Computed values

Calculations on Y4Mg3Co (space group P4/mmm, tetragonal) with r²SCAN yield a colour CIELAB (L*) of 75, a colour CIELAB (a*) of 2, a colour CIELAB (b*) of -3 and a colour CIELAB (C*) of 3.
With r²SCAN, we obtain for RbCu(CO3)2 (space group R-3, rhombohedral) a nearest neighbours (C–O) of 1.28 Å, a nearest neighbours (Cu–O) of 2.00 Å and a nearest neighbours (Rb–O) of 2.84 Å.
With r2SCAN+rVV10, we obtain for C18H8Cl4O2 (space group C2/c, monoclinic) an electron mass (along b) of 2.5 m_e, an electron mass (at 3° from [10−1]) of 2.7 m_e and an electron mass (at 9° from [101]) of 3.5 m_e.
With r²SCAN, we obtain for Na3Mn2NpSe6 (space group C2/m, monoclinic) a states at the Fermi level of 0.21 per eV per atom.
With r2SCAN+rVV10, we obtain for Mg3HgSe4 (space group Pmn21) an elastic constant (C11) of 72.6 GPa, an elastic constant (C12) of 42.9 GPa, an elastic constant (C13) of 36.5 GPa, an elastic constant (C22) of 72.4 GPa, an elastic constant (C23) of 36.5 GPa and an elastic constant (C33) of 81.7 GPa.
With r²SCAN, we obtain for Na3Ce2TiS6 (space group C2/m) a largest spin moment within a sphere of 0.97 μB.
With r2SCAN+U+rVV10, we obtain for CsNaCoBr4 (space group P21/m, monoclinic) a mean electron mass of 44.00 m_e.
Calculations on Y6GeAs2S3 (space group C2/m, monoclinic) with r²SCAN yield an elastic constant (C44) of 81.9 GPa, an elastic constant (C55) of 48.7 GPa, an elastic constant (C66) of 47.5 GPa, an elastic constant (C15) of 17.0 GPa, an elastic constant (C25) of -8.1 GPa and an elastic constant (C35) of -5.5 GPa.
Calculations on RbAgZn2Cl6 (space group C2/c) with r2SCAN+rVV10 yield an electrons per atom (filled shells, Cl 3p) of 5.7 and a band centre from the valence band top (filled shells, Cl 3p) of -2.30 eV.
With r²SCAN, we obtain for ordered V2Ge0.5Si0.5C (space group P-6m2, hexagonal) a mean Bader basin volume (V) of 8.9 Å³, a mean Bader basin volume (Ge) of 17.9 Å³, a mean Bader basin volume (Si) of 16.9 Å³ and a mean Bader basin volume (C) of 10.7 Å³.
Calculations on Sc4Pd2Cu (space group R-3m, rhombohedral) with r²SCAN yield a states at the Fermi level per eV per atom of its element (Sc 3d) of 0.80, a states at the Fermi level per eV per atom of its element (Pd 4d) of 0.12 and a states at the Fermi level per eV per atom of its element (Cu 3d) of 0.16.
With r2SCAN+rVV10, we obtain for C6H15N3OP2 (space group P-3) a mean electron mass of 2.60 m_e.